DFT results

formula	symmetry	case	method	remark	surface formation energy [J m⁻²]
AgLi$_{2}$P(0001) surface	P6$_{3}$/mmc, No. 194	15.3-Å-thick slab	PW91	-	0.44
B2 AlNi	Pm-3m	(110) surface, 22.5 Å film	DFT-PBE	-	1.56
Ni$_{3}$Pd$_{2}$(001) surface	Immm, No. 71	13.5-Å-thick slab	MEAM (force field)	-	1.82
TiSiO4	I41md	(110) surface, 6.6 Å film	RPBE	doubtful: it includes the strain energy of another functional's geometry	0.31
ordered GaAs$_{0.5}$Sb$_{0.5}$(11$\bar{2}$0) surface	P3m1, No. 156	4.2-Å-thick slab	PET-OMAD-S (machine-learned potential)	-	0.45
orthorhombic nickel germanide(010) surface	-	5.1-Å-thick slab	optB88-vdW	doubtful: it includes the strain energy of another functional's geometry	1.62
alpha-quartz germanium oxide(0001) surface	P3$_{2}$21, No. 154	9.5-Å-thick slab	DFT-PBEsol	-	0.63
AlCu$_{2}$GaO$_{4}$(11$\bar{2}$0) surface	P$\bar{3}$m1, No. 164	7.4-Å-thick slab	DFT-PBE	-	1.04
ZnSiN$_{2}$ (zinc silicon nitride)	R3m, No. 160	(11$\bar{2}$0)-oriented surface, 9.3-Å-thick slab	DFT-PBE	-	0.93
NbReSi(10$\bar{1}$0) surface	P$\bar{6}$2m, No. 189	11.9-Å-thick slab	DFT (r2SCAN)	doubtful: it includes the strain energy of another functional's geometry	2.68
MgSnN2	R3m	(11-20) surface, 6.7 Å film	DFT (LDA)	-	1.59
FeNi$_{2}$Pd$_{2}$Pt(100) surface	C2, No. 5	6.5-Å-thick slab	DFT-PBE	doubtful: it includes the strain energy of another functional's geometry	1.65
CaCd$_{2}$P$_{2}$(11$\bar{2}$0) surface	P$\bar{3}$m1, No. 164	4.3-Å-thick slab	PBE+D3(BJ)	-	0.95
AsBrCu$_{2}$(11$\bar{2}$0) surface	P3m1, No. 156	8.9-Å-thick slab	PET-OMAD-S (machine-learned potential)	-	0.02
ordered RuGe$_{0.5}$Si$_{0.5}$(001) surface	P2$_{1}$, No. 4	14.5-Å-thick slab	PET-OMat-S (machine-learned potential)	-	2.03
ordered Sn$_{0.5}$Ge$_{0.5}$Te(11$\bar{2}$0) surface	R3m, No. 160	10.7-Å-thick slab	DFT (r2SCAN)	doubtful: it includes the strain energy of another functional's geometry	0.27